Calculations on orthorhombic Mo2O11P2 (Pnma) with the study of doping limits (r2SCAN, against HSE06's band edges) yield a n-type doping limit below the conduction-band bottom of -0.09 eV and a p-type doping limit above the valence-band top of 1.78 eV. Calculations on Mg2HgSe3 (Cc) with the study of doping limits (r2SCAN+rVV10, against HSE06's band edges) yield a n-type doping limit below the conduction-band bottom of -0.06 eV and a p-type doping limit above the valence-band top of 0.32 eV. Calculations on rhombohedral AlCdAsSe (R3m) with the study of doping limits (r2SCAN, against HSE06's band edges) yield a n-type doping limit below the conduction-band bottom of 0.02 eV and a p-type doping limit above the valence-band top of 0.61 eV. Calculations on tetragonal AlCd2AgTe4 (I-42m) with the study of doping limits (r2SCAN+rVV10, against HSE06's band edges) yield a n-type doping limit below the conduction-band bottom of 0.665 eV and a p-type doping limit above the valence-band top of 0.37 eV. Calculations on monoclinic B4C (Cm) with the study of doping limits (r2SCAN, against HSE06's band edges) yield a n-type doping limit below the conduction-band bottom of 2.33 eV, a p-type doping limit above the valence-band top of -0.58 eV and a lower doping limit of -0.58 eV. Calculations on MgZn2Se3 (Cc) with the study of doping limits (r2SCAN+rVV10, against HSE06's band edges) yield a n-type doping limit below the conduction-band bottom of 0.00 eV and a p-type doping limit above the valence-band top of -0.18 eV. Calculations on monoclinic Ga2Ag2Se3S (C2) with the study of doping limits (r2SCAN, against HSE06's band edges) yield a n-type doping limit below the conduction-band bottom of 0.368 eV and a p-type doping limit above the valence-band top of -0.16 eV. Calculations on rock salt CaPo with the study of doping limits (r2SCAN, against HSE06's band edges) yield a n-type doping limit below the conduction-band bottom of -0.82 eV and a p-type doping limit above the valence-band top of -0.54 eV. Calculations on orthorhombic Ca2Ge with the study of doping limits (r2SCAN, against HSE06's band edges) yield a n-type doping limit below the conduction-band bottom of -0.568 eV and a p-type doping limit above the valence-band top of -0.70 eV. With the study of doping limits (r2SCAN, against HSE06's band edges), we obtain for Zn3P2S8 (P-4n2) a n-type doping limit below the conduction-band bottom of 1.67 eV and a p-type doping limit above the valence-band top of 0.64 eV. Calculations on Cd3BeSe4 (I-42m) with the study of doping limits (r2SCAN, against HSE06's band edges) yield a n-type doping limit below the conduction-band bottom of -0.49 eV, a p-type doping limit above the valence-band top of -0.22 eV and a lower doping limit of -0.49 eV. Calculations on alpha-Sr3P2O8 (R-3m) with the study of doping limits (r2SCAN, against HSE06's band edges) yield a n-type doping limit below the conduction-band bottom of 2.15 eV and a p-type doping limit above the valence-band top of 1.00 eV. With the study of doping limits (r2SCAN+rVV10, against HSE06's band edges), we obtain for tetradymite-type Bi2Te2Se (R-3m) a n-type doping limit below the conduction-band bottom of -0.27 eV, a p-type doping limit above the valence-band top of -0.16 eV and a higher doping limit of -0.16 eV. With the study of doping limits (r2SCAN+rVV10, against HSE06's band edges), we obtain for Na4Sn3S8 (C2/c) a n-type doping limit below the conduction-band bottom of 0.42 eV, a p-type doping limit above the valence-band top of 0.75 eV and a higher doping limit of 0.75 eV. With the study of doping limits (r2SCAN+rVV10, against HSE06's band edges), we obtain for tetragonal In2CdGeAs4 (I-42m) a n-type doping limit below the conduction-band bottom of -0.29 eV, a p-type doping limit above the valence-band top of 0.13 eV and a lower doping limit of -0.29 eV. Calculations on MgHg3S4 (P-43m) with the study of doping limits (r2SCAN+rVV10, against HSE06's band edges) yield a n-type doping limit below the conduction-band bottom of -0.42 eV, a p-type doping limit above the valence-band top of 0.37 eV and a lower doping limit of -0.42 eV.